Calculated properties

DFT (PBEsol) run on Ca3Ga2Ge4 in C2/m, Al substituting for Ge (next to 1 Ga and 2 Ge), 1 in 12 finished: ΔE_sub = 0.42 eV